Calculated properties

At the DFT-PBEsol level, a neutral chlorine vacancy in beta-anhydrous magnesium chloride (+1% biaxial (0001) strain, 27-atom supercell, Mg-rich conditions) (remark: doubtful: it includes the strain energy of another functional's geometry) shows a defect formation energy of 1.69 eV. According to optB88-vdW, the (111) surface of L12 Pt3Zn (space group Pm-3m) (6.7 Å film) has a work function of 5.41 eV. As measured, CaF2 (phase not stated) has a surface energy of 0.45 J/m² (78 K). According to DFT-PBE, the (010) surface of CaF2 (space group Pnma) (5.5 Å film) has a surface energy of 0.48 J/m2. According to MACE-MPA-0+D3(BJ) (machine-learned potential), ordered Sn0.5Si0.5O2 (space group Pmn2_1, No. 31) has a volume of 10.1 Å³/atom. At the DFT-PBEsol level, ScGa(110) surface (space group Pm-3m, No. 221) (slab thickness = 14.2 Å) shows a density of states within about 0.2 eV of the Fermi level of 0.686 states/eV per atom. According to HSE06@PBE, CdHgZnTe3(010) surface (space group Imm2, No. 44) (slab thickness = 11.4 Å) has an electron affinity of 3.95 eV. According to SevenNet-0+D3(BJ) (machine-learned potential), ordered InTe0.5Se0.5 (space group P3m1, No. 156) has a shear modulus (Hill average) of 7.52 GPa, a Young's modulus (Hill average) of 20.74 GPa, an elastic constant C11 of 52.35 GPa, an elastic constant C12 of 24.48 GPa, an elastic constant C13 of 15.40 GPa and an elastic constant C33 of 45.41 GPa. As measured, bulk TiO2 (phase not stated) has a band gap of 3.0 eV (bulk). According to rev-vdW-DF2, baddeleyite titanium(IV) oxide(100) surface (slab thickness = 14.1 Å) has a calculated band gap of 2.24 eV. When undoped CdTe (F-43m) is measured, the band gap is 1.45 eV (bulk). At the DFT-PBEsol level, a substitutional antimony impurity at the tellurium site in sphalerite-type cadmium(II) telluride (on 1 of 16 sublattice sites) shows a calculated widest gap near the Fermi level of 0.461 eV and a calculated gap between filled and empty levels of 0.000 eV. According to DFT-PBE, the (11-20) surface of YAlO3 (space group R-3c) (10.6 Å film) has an ionization energy of 6.45 eV. At the DFT (LDA) level, ThPd2H2 (space group P6/mmm, No. 191) shows a density of states within about 0.2 eV of the Fermi level of 0.450 states/eV per atom. At the DFT-PBE level, PbSnSb2(11-20) surface (space group P-6m2, No. 187) (slab thickness = 5.1 Å) shows a surface energy of 0.29 J/m2. At the DFT (LDA) level, a (100) film of Ta3Ga2 (about 10 Å thick, with Pb for the outermost Ga) shows a work function of 4.37 eV. As measured, GaS (P63/mmc) has an ionisation energy of 6.5 eV. At the PBE+D3(BJ) level, a freestanding sheet of beta-gallium monosulfide (2 ML) shows an ionization energy of 6.00 eV. At the DFT-PBEsol level, the (110) surface of LiAlH4 (space group P-43m) (8.5 Å film) shows an electron affinity of 3.08 eV. At the MACE-MPA-0 (machine-learned potential) level, a substitutional mercury impurity at the gold site in PdAu (space group R-3m, No. 166) (on 1 of 16 sublattice sites) shows a substitution energy of -0.16 eV. According to PBE+D3(BJ), a sheet of MoSSe (space group P63mc) (2 layers) (remark: doubtful) has an ionization energy of 4.46 eV. At the DFT-r2SCAN level, a (010)-oriented slab of PdAuSn8 (thickness: approx. 12 Å, indexing: ordered cell, substitution: Bi for outermost Sn) (remark: doubtful) shows a density of states within about 0.2 eV of the Fermi level of 0.489 states/eV per atom. According to DFT-r2SCAN, ordered AlP0.5As0.5(010) surface (space group Cm, No. 8) (slab thickness = 4.0 Å) has an electron affinity of 3.66 eV. At the AM05 level, ordered Ta0.5Nb0.5W (space group P2/m, No. 10) (remark: doubtful: it includes the strain energy of another functional's geometry) shows an energy of formation of -0.06 eV/atom. According to revPBE+D3(BJ), a substitutional oxygen impurity at the fluorine site (2-fold site) in KNaMg2F6 (space group P4/mmm, No. 123) (16.7% O doping) has a net spin moment of the cell of 1 μB and a largest spin moment on one atom of 0.976 μB. According to HSE06+D3(BJ), the (11-20) surface of delafossite CuInO2 (space group R-3m) (5.0 Å film) has a calculated band gap of 1.36 eV. According to DFT-r2SCAN, CaAg(001) surface (space group Cmcm, No. 63) (slab thickness = 4.6 Å) has a density of states within about 0.2 eV of the Fermi level of 0.353 states/eV per atom. According to r²SCAN+D3(BJ), the (110) surface of ZnO (space group P42/mnm) (5.9 Å film) has a surface energy of 1.25 J/m2.